First-principles data

a shorted capacitor of wurtzite Al0.67Sc0.33N (0001) between Pt(111) electrodes (8 cation planes thick, ordered alloy with zigzag chains of the rarer cation, fcc Pt strained to fit the film, abrupt single-domain model, with Ru in place of the metal of the electrode's first plane at its top interface, polarized away from the top interface) was studied in PBEsol on r2SCAN+rVV10 geometries (remark: not checked against measurements; an electrode reconstructed), where its out-of-plane electric field in the film (negative if it opposes the polarization) equals 3.4 MV/cm.

H_i close to the Ge(110)–GeO2 boundary (0.9 Å into the amorphous GeO2 from interface 2, bonded to 1 O at charge +1, bonded to 1 O at charge -1) was studied in HSE06 (remark: one site in one model; includes a wider rearrangement of the stack; the H stays a proton, with its electrons on the stack's own atoms; this method missed its lab check), where its transition level above valence band of Ge (+1/-1) equals 0.58 eV, its transition level below conduction band of Ge (+1/-1) equals 0.09 eV, its transition level above valence band of amorphous GeO2 (+1/-1) equals 3.97 eV and its transition level below conduction band of amorphous GeO2 (+1/-1) equals 1.22 eV.

A neutral ruthenium vacancy defect (Vac_Ru) in Ru2Al3 (I4/mmm) (rich limits set by the pure elements or spontaneous vacancies, ignoring other compounds) was studied in RPBE on r2SCAN geometries (remark: not checked against measurements), where its formation energy (Ru-rich) equals 2.33 eV and its formation energy (Al-rich) equals 0.64 eV.

Within DD-RSH-CAM, sulfur-site carbon (C_S) in galena (PbS) (remark: this charge state isn't settled) is found to have a distance from the C atom to its nearest neighbour, S (charge +4) of 1.60 Å, a displacement of the C atom from the lattice site (charge +4) of 3.45 Å, a distance from the C atom to its nearest neighbour, S (charge +3) of 1.63 Å and a displacement of the C atom from the lattice site (charge +3) of 3.37 Å.

F trapped at a vacancy of P in MoP (P-6m2) (F next to 6 Mo and 1 P) was studied in r²SCAN, where its shortest F-Mo distance equals 2.23 Å, its shortest F-P distance equals 2.72 Å and its distance of F from the nearest ideal P site (a vacated one) equals 0.46 Å.

Within r²SCAN, hafnium diffusion via vacancies in IrSi (Pnma) (on Ir's site, paired with a vacancy of Ir, axes b < a < c) (remark: this method missed its lab check) is found to have an activation energy of diffusion at a fixed vacancy concentration of 2.44 eV.

a shorted capacitor of polar (Pca21) Hf0.5Zr0.5O2 (001) between Ta-ended TaC(111) electrodes (8 cation planes thick, ordered alloy, rock-salt TaC strained to fit the film, abrupt single-domain model, polarization counted from cubic fluorite) was studied in PBEsol on r2SCAN+rVV10 geometries (remark: the same calculation in r2SCAN+rVV10 missed its lab check; includes any change in the interface's bonding), where its change in the electron barrier on polarization switching (pointing away from the electrode minus toward it) equals -0.71 eV.

the monocation [Cu(C6H8N3O2)(H2O)4]⁺ in water solution (octahedral, doublet, ligand bound by 1 amine N and 1 ring N, protonated at ring N; ligand, in any protonation state: L-histidinate) was studied in B3LYP-D4/C-PCM with 12 explicit outer waters, where its mean bond length from Cu to the ligand's ring N equals 1.994 Å, its mean bond length from Cu to the ligand's amine N equals 2.042 Å, its mean bond length from Cu to water equals 2.260 Å, its number of hydrogen bonds donated to the outer waters equals 6 and its number of hydrogen bonds accepted from the outer waters equals 6.